With r2SCAN+U+rVV10, we obtain for triclinic Fe<sub>2</sub>InI<sub>6</sub>Cl<sub>2</sub> (P1) a minimum iron–chlorine bond distance d<sub>min</sub> of 2.14 angstrom, a minimum iron–iodine bond distance d<sub>min</sub> of 2.60 angstrom and a minimum indium–iodine bond distance d<sub>min</sub> of 2.83 angstrom.
Calculations on monoclinic Ba<sub>6</sub>ON<sub>2</sub>F<sub>3</sub> (C2/m) with r²SCAN yield a minimum barium–nitrogen bond distance d<sub>min</sub> of 2.72 angstrom, a minimum barium–oxygen bond distance d<sub>min</sub> of 2.74 angstrom and a minimum barium–fluorine bond distance d<sub>min</sub> of 2.83 angstrom.
With r²SCAN, we obtain for orthorhombic La<sub>5</sub>FeAu<sub>2</sub> (Pbam) a minimum lanthanum–iron bond distance d<sub>min</sub> of 2.45 angstrom and a minimum lanthanum–gold bond distance d<sub>min</sub> of 3.12 angstrom.
Calculations on orthorhombic Ca<sub>2</sub>Ir<sub>3</sub>In<sub>9</sub> (Cmcm) with r²SCAN yield a minimum iridium–indium bond distance d<sub>min</sub> of 2.74 angstrom and a minimum calcium–indium bond distance d<sub>min</sub> of 3.22 angstrom.
Calculations on monoclinic Pu<sub>2</sub>Mo<sub>3</sub>Si<sub>4</sub> (P2<sub>1</sub>/c) with r²SCAN yield a Si–Si nearest-neighbor distance of 2.52 angstrom, a minimum molybdenum–silicon bond distance d<sub>min</sub> of 2.53 angstrom and a minimum plutonium–silicon bond distance d<sub>min</sub> of 2.82 angstrom.
Calculations on rhombohedral Mg<sub>4</sub>RhPd<sub>2</sub>Ag (R-3m) with r²SCAN yield a minimum magnesium–rhodium bond distance d<sub>min</sub> of 2.65 angstrom, a minimum magnesium–palladium bond distance d<sub>min</sub> of 2.70 angstrom and a minimum magnesium–silver bond distance d<sub>min</sub> of 2.78 angstrom.
Calculations on rhombohedral Ra<sub>2</sub>La<sub>2</sub>MgTi<sub>3</sub>O<sub>12</sub> (R-3m) with r²SCAN yield a minimum titanium–oxygen bond distance d<sub>min</sub> of 1.89 angstrom, a minimum magnesium–oxygen bond distance d<sub>min</sub> of 2.05 angstrom, a minimum lanthanum–oxygen bond distance d<sub>min</sub> of 2.68 angstrom and a minimum radium–oxygen bond distance d<sub>min</sub> of 2.85 angstrom.
Calculations on orthorhombic Y<sub>3</sub>Pt<sub>3</sub>Al (Cmcm) with r²SCAN yield a minimum platinum–aluminum bond distance d<sub>min</sub> of 2.50 angstrom, a Pt–Pt nearest-neighbor distance of 2.88 angstrom and a minimum yttrium–platinum bond distance d<sub>min</sub> of 2.89 angstrom.
Calculations on tetragonal Zr<sub>4</sub>CuZn (I422) with r²SCAN yield a minimum copper–zinc bond distance d<sub>min</sub> of 2.43 angstrom and a minimum zirconium–copper bond distance d<sub>min</sub> of 2.89 angstrom.
Calculations on orthorhombic Sr<sub>3</sub>Ag<sub>2</sub>Au (Cmmm) with r²SCAN yield a minimum strontium–gold bond distance d<sub>min</sub> of 3.28 angstrom and a minimum strontium–silver bond distance d<sub>min</sub> of 3.34 angstrom.
Calculations on tetragonal Ga<sub>7</sub>Sn (I4/mmm) with r²SCAN yield a Ga–Ga nearest-neighbor distance of 2.89 angstrom and a minimum gallium–tin bond distance d<sub>min</sub> of 2.89 angstrom.
With r²SCAN, we obtain for tetragonal Y<sub>2</sub>Al<sub>2</sub>Sn (P4/mbm) an Al–Al nearest-neighbor distance of 2.55 angstrom, a minimum aluminum–tin bond distance d<sub>min</sub> of 2.87 angstrom and a minimum yttrium–aluminum bond distance d<sub>min</sub> of 3.07 angstrom.
Calculations on monoclinic MgSc<sub>3</sub>Hf<sub>2</sub>N<sub>6</sub> (C2/m) with r²SCAN yield a minimum hafnium–nitrogen bond distance d<sub>min</sub> of 2.15 angstrom, a minimum scandium–nitrogen bond distance d<sub>min</sub> of 2.22 angstrom and a minimum magnesium–nitrogen bond distance d<sub>min</sub> of 2.25 angstrom.
With r²SCAN, we obtain for tetragonal Hf<sub>2</sub>Fe<sub>2</sub>Ir<sub>2</sub>ZnAl (P-4m2) a minimum hafnium–iridium bond distance d<sub>min</sub> of 2.67 angstrom, a minimum iridium–aluminum bond distance d<sub>min</sub> of 2.67 angstrom, a minimum hafnium–iron bond distance d<sub>min</sub> of 2.69 angstrom and a minimum iron–zinc bond distance d<sub>min</sub> of 2.70 angstrom.
Calculations on tetragonal LiAuO<sub>2</sub> (I4<sub>1</sub>22) with r²SCAN yield a minimum lithium–oxygen bond distance d<sub>min</sub> of 1.98 angstrom and a minimum gold–oxygen bond distance d<sub>min</sub> of 2.00 angstrom.
Calculations on tetragonal NbCoRh<sub>2</sub> (P4/mmm) with r²SCAN yield a minimum cobalt–rhodium bond distance d<sub>min</sub> of 2.68 angstrom and a minimum niobium–rhodium bond distance d<sub>min</sub> of 2.68 angstrom.